Calculations on the Cu(Pt)^0 defect in monoclinic Cu3Au2Pt (space group C2/m, #12) (supercell size: 36 atoms, reference: pure elements) with MACE-MPA-0 (machine-learned potential) yield a ΔEf of 0.36 eV.
With MACE-MPA-0 (machine-learned potential), we obtain for a neutral Mg interstitial in SrMgAl3 (space group I-4m2) (45-atom cell, from the pure elements) a ΔEf of 1.80 eV.
Calculations on a neutral Ge-on-Si antisite (site 4 of 6) in SnGeSi6 (space group P3m1) (32-atom cell, from the pure elements) with LDA (remark: doubtful: it includes the strain energy of another functional's geometry) yield a ΔEf of -0.08 eV.
Calculations on a neutral Ir-on-Co antisite in IrCoGa2 (space group Fm-3m) (32-atom cell, from the pure elements) with PET-OMat-S (machine-learned potential) yield a ΔEf of -0.11 eV.
Calculations on the V(B)^0 defect in orthorhombic CuScB (space group Cmcm, #63) (supercell size: 30 atoms, reference: pure elements) with PET-OMAD-S (machine-learned potential) yield a ΔEf of 2.70 eV.
Calculations on the V(Cd)^0 defect (site 2 of 3) in monoclinic Zn3Cd3Se5Te (space group Cm, #8) (supercell size: 36 atoms, reference: pure elements) with PET-OMat-S (machine-learned potential) yield a ΔEf of 2.58 eV.
Calculations on the V(Pd)^0 defect in orthorhombic Bi2Pd4Hf3Sb2 (space group Fmm2, #42) (supercell size: 33 atoms, reference: pure elements) with HSE06 (remark: doubtful: it includes the strain energy of another functional's geometry) yield a ΔEf of 2.33 eV.
With OFR2, we obtain for the Ti(Mo)^0 defect in monoclinic MoTi3Si4 (space group Pm, #6) (supercell size: 32 atoms, reference: pure elements) (remark: doubtful: it includes the strain energy of another functional's geometry) a ΔEf of -1.15 eV.
With r²SCAN, we obtain for the N(i)^0 defect in trigonal ordered Ba0.25Ca0.75Pd2 (space group P3m1, #156) (supercell size: 36 atoms, reference: pure elements) a ΔEf of 0.52 eV.
With PBEsol, we obtain for the V(Ag)^0 defect in chalcopyrite AlAgS2 (space group I-42d, #122) (supercell size: 40 atoms, reference: pure elements) a ΔEf of 1.12 eV.
Calculations on the As(i)^0 defect in monoclinic Hg2AsCl2 (space group C2/m, #12) (supercell size: 40 atoms, reference: pure elements) with r²SCAN yield a ΔEf of 1.76 eV.
With SevenNet-l3i5 (machine-learned potential), we obtain for the Sn(i)^0 defect in monoclinic ordered Sn0.1875Ge0.1875Si0.625 (space group Cm, #8) (supercell size: 32 atoms, reference: pure elements) a ΔEf of 2.67 eV.